DFT results

Si (Fd-3m), under a constant hydrostatic tension of 2 GPa, in tension along [100], other stresses relaxed, stress and strain counted from the hydrostatic state | RPBE | true tensile stress σ at ε = 1% 1.21 GPa | true tensile stress σ at ε = 2.5% 3.04 GPa | true tensile stress σ at ε = 5% 6.13 GPa | true tensile stress σ at ε = 7.5% 9.22 GPa | true tensile stress σ at ε = 10% 12.2 GPa | true tensile stress σ at ε = 12.5% 15.1 GPa
α-In2Se3-type monolayer of In2S3 at the transition state of uniform reversal with its dipole opposite to the polar form's, the polar form is taken with its fourfold metal below and sixfold above, in an applied vertical field D/ε0, positive upward, atoms held fixed | r²SCAN+rVV10 (remark: not checked against measurements) | ΔE relative to the polar state at 2 V/nm -16.88 meV per 5-atom cell
PSG with a 1:8 P:Si atomic ratio (modeled as Si32P4O74), reaction Si-O + NH3 → Si-NH2 + H-O of one molecule with one Si-O bond, at a typical Si–O–Si linkage of 161°, breaking bond 1.6 Å, target Si bonded to 4 O, leaving O to 2 Si | transition-state theory on r²SCAN+rVV10 (remark: not checked against measurements; the glass is a bond-switching model; the attacked bond doesn't fully break; no tunnelling or back reaction) | log10(A/s⁻¹) at 900 °C (ZPE term included in A) 10.4
one Ru atom on free-standing monolayer h-BN with a four-atom hole (one B and its three neighbours) | rev-vdW-DF2 on r²SCAN+rVV10 geometries (remark: the same calculation in r2SCAN+rVV10 missed its lab check) | adsorption energy at the most stable site, relative to the isolated atom (positive = bound) 4.30 eV | energy of the most strongly bound site measured from the adatom state on the pristine sheet -3.15 eV
magnesium-doped HfO2 in the polar Pca2_1 phase, Mg on 3.12% of cation sites with compensating V_O on 1.56% of O sites, (111) film with εxx = εyy = 0% in the film plane, one Hf31MgO63 SQS supercell, homogeneous reversal, former spacer layers carrying the polarization afterwards and former polar layers acting as spacers | r²SCAN+rVV10 (remark: another path to the same state is lower) | transition-state cell volume normalised by the number of cation sites 34.68 Å^3 | theoretical energy band gap (at the transition state) 4.46 eV
the reaction cyclo[CH(SiI)CHCHCHCH]* → (Cp)* + SiI* on Si-terminated PtSi(011) (axes b < a < c) | r²SCAN+rVV10//rev-vdW-DF2 (remark: the same calculation in rev-vdW-DF2 missed its lab check) | barrier height from the adsorbed reactant to the transition state 0.82 eV
clean CoSi2(111) with the surface stacking sequence Si/Co/Si, Zn atom (in C2H5Zn; bonded to C, and to 3 Si and 2 Co of the surface) of reacted ZnEt2 (split into C2H5Zn (on Co and Si) and C2H5 (on Si)), coverage 0.91 × 10¹⁴ cm⁻² | RPBE ΔSCF on r²SCAN+rVV10 geometries (remark: its lab check passed, but had no case like this; its calibration, in a metal, may not carry over; other products may be lower) | Fermi-referenced Zn 2p3/2 XPS binding energy calibrated to a single measured peak 1020.87 eV
polar orthorhombic (Pca21) Hf0.5Zr0.5O2 with Sn on 6.25% of the cation sites, film orientation (001), biaxial strain -2%, alloy model: one Hf15Zr15Sn2O64 SQS, domain state: single, tensor axes: 1 = long axis, 3 = P direction from the fluorite reference | r²SCAN+rVV10 (remark: not checked against measurements) | elastic stiffness C11 454 GPa | elastic stiffness C22 409 GPa | elastic stiffness C33 419 GPa | elastic stiffness C23 150 GPa | elastic stiffness C13 136 GPa | elastic stiffness C12 199 GPa